Simulation summary

Within MS-B86bl, neutral N in an interstitial position (N_i) in As3Cu4GeSr2 [P-4m2] (30-atom supercell, elemental reference states) (remark: doubtful: it includes the strain energy of another functional's geometry) is found to have a defect formation enthalpy ΔHf of 1.40 eV.
Within r²SCAN, the Co3Mn4Ni (100) surface [I4/mmm] (10.0 Å thick film) is found to have a net spin moment of 2.45 μB per atom.
ScNaNbVO7 [P1] was studied in r²SCAN (remark: doubtful), where its electron effective mass m* equals 4.18 m₀.
Within r²SCAN, AtCoO6Sr [P312] is found to have an E_f of -1.33 eV atom⁻¹.
The (110) surface of Tl2S2Te [Cmc21] (17.8 Å film) was studied in PBEsol, where its surface energy σ equals 0.25 J/m².
Within PBEsol, ordered Ga0.8Al0.2Sb [I-4] is found to have a transverse wave speed cT in a polycrystalline solid of 2.415 km s⁻¹ and a Debye temperature ΘD from the average sound velocity of 261.0 K.
Within HISS, the Ga2MgTe4 (101) surface [I-42m] (16.1 Å thick film) is found to have an electron affinity χ of 4.16 eV.
A substitutional Cr dopant (Cr_Ge) (site 2 of 2) in 4H-germanium (1/32 substitution) was studied in PBEsol+DMFT, where its maximum long-time d-shell magnetic moment in the paramagnetic phase equals 3.618 μ_B and its maximum equal-time d-shell moment equals 3.834 μ_B.
Within rMS-RPBEl, a neutral Si vacancy in Fe5Al4Si [P4/mmm] (40-atom cell) is found to have a near-Fermi-level density of states (DOS, window half-width ≈ 0.4 eV) of 0.823 states/eV per atom, a spin polarisation in the vicinity of the Fermi level of -61.59 %, a net spin magnetic moment per cell of 14.79 μ_B and a maximum spin magnetic moment on a single atom of 0.937 μ_B.
A neutral Li vacancy in Cs2LiBi [Cmcm] (32-atom cell) was studied in LDA, where its computed HOMO-LUMO gap equals 0.000 eV.
Nb substituting for vanadium (Nb_V) in Mo7V [R-3m] (1/4 substitution) was studied in PET-OMat-S (machine-learned potential), where its substitution energy equals 0.14 eV.
Within PBEsol, the NiSbTe (001) surface [P213] (12.5 Å thick film) is found to have a workfunction of 4.55 eV.